Computed values

Task: estimate the HSE06 result for the (0001) surface of CdSb2 (P-3m1) (11.0 Å thin film).
Answer: work function Φ 5.38 eV

Task: estimate the HSE06 result for the (010) surface of FePd3Cu (Cmcm) (8.9 Å thin film) (remark: doubtful).
Answer: work function Φ 4.70 eV

Task: estimate the HSE06 result for the (001) surface of Pt4AuSn (P21/m) (20.8 Å thin film).
Answer: work function Φ 5.12 eV

Q: What does r2SCAN give for the (110) surface of SrCaAuAg (F-43m) (5.2 Å thin film)?
A: The work function Φ is 2.41 eV.

Task: estimate the vdW-DF2 result for the (10-10) surface of Mg6Ir2Rh (P-3m1) (7.8 Å thin film).
Answer: work function Φ 4.00 eV

Q: What does HISS give for the (100) surface of Nb2MoGa2 (P4/mbm) (13.5 Å thin film)?
A: The work function Φ is 4.34 eV.

Task: estimate the HISS result for the (110) surface of Ti2NbC (C2/m) (10.3 Å thin film).
Answer: work function Φ 3.13 eV

Q: What does PBEsol give for the (001) surface of AgZn4 (C2/m) (16.5 Å thin film)?
A: The work function Φ is 4.25 eV.

Task: estimate the SG4 result for the (110) surface of TiVCrMn (P4mm) (10.2 Å thin film).
Answer: work function Φ 4.52 eV

Q: What does GAM give for the (110) surface of Ir5Rh (Amm2) (6.9 Å film)?
A: The work function Φ is 4.96 eV.

Q: What does PBEsol give for the (001) surface of MgNi4As2 (P42/mnm) (5.5 Å film)?
A: The work function Φ is 4.54 eV.

Task: estimate the LDA result for the (101) surface of khatyrkite (Al2Cu) (5.6 Å thin film).
Answer: work function Φ 4.62 eV

Task: estimate the HSE06 result for the (010) surface of Y2CuAl3 (Cm) (6.6 Å thin film).
Answer: work function Φ 3.91 eV

Q: What does PBEsol give for the point defect I(Se) in a sheet of VSe2 (substitution level 1/24) (remark: doubtful)?
A: The work function Φ is 5.25 eV.

Task: estimate the vdW-DF3-opt2 result for the (100) surface of Ba2AuSe (Cmcm) (11.3 Å thin film).
Answer: work function Φ 2.78 eV

Q: What does r²SCAN+rVV10 give for the (100) surface of TiPd3 (I4/mmm) (5.8 Å film)?
A: The work function Φ is 4.56 eV.

Q: What does PBEsol+SOC give for the (100) surface of PrTiGe (P4/nmm) (4.0 Å thin film)?
A: The work function Φ is 2.99 eV.

Task: estimate the HSE06 result for the point defect Te(Cl) in a sheet of CaZnAsCl (substitution level 1/8) (remark: doubtful).
Answer: work function Φ 5.24 eV

Task: estimate the r2SCAN result for the (100) surface of SrPdZnGe2 (I-4m2) (8.5 Å thin film).
Answer: work function Φ 3.80 eV

Q: What does PBEsol give for the (11-20) surface of Sr2NiCuP2 (P-6m2) (4.0 Å thin film)?
A: The work function Φ is 3.30 eV.

Q: What does TM give for the (010) surface of U2CrN3 (Immm) (7.4 Å thin film) (remark: doubtful)?
A: The work function Φ is 2.76 eV.

Task: estimate the HSE06 result for the (100) surface of LaOsGe3 (I4mm) (4.4 Å thin film).
Answer: work function Φ 4.19 eV

Q: What does LDA give for a sheet of TaCoTe2 (P21/c) (1 layer)?
A: The work function Φ is 4.56 eV.

Q: What does HSE06 give for the (10-10) surface of MgLaCu (P-62m) (6.6 Å thin film)?
A: The work function Φ is 2.82 eV.

Q: What does r²SCAN+rVV10+SOC give for the (100) surface of Pd7Au5 (C2/m) (19.2 Å film)?
A: The work function Φ is 5.31 eV.

Q: What does HSEsol give for the (001) surface of PdNi4Cu4 (I4/mmm) (7.1 Å thin film)?
A: The work function Φ is 4.31 eV.

Task: estimate the r2SCAN result for the (110) surface of TiTaNbIr (F-43m) (11.2 Å thin film).
Answer: work function Φ 4.45 eV

Task: estimate the HISS result for the (10-11) surface of Ag7Cu2 (R-3) (8.3 Å film).
Answer: work function Φ 3.96 eV

Task: estimate the PBEsol result for the (110) surface of HfIrCuAl (F-43m) (6.6 Å film).
Answer: work function Φ 4.18 eV

Q: What does vdW-DF-C09 give for the (100) surface of YPt2Cu2 (I4/mmm) (3.7 Å thin film)?
A: The work function Φ is 4.05 eV.

Q: What does r2SCAN give for the (0001) surface of CrRh3 (P63/mmc) (4.2 Å thin film) (remark: doubtful)?
A: The work function Φ is 4.95 eV.

Task: estimate the r2SCAN result for the (11-20) surface of GaAlAs2 (P-3m1) (5.6 Å thin film) (remark: doubtful: the cell's symmetry or starting geometry may have kept it from a lower structure).
Answer: work function Φ 5.37 eV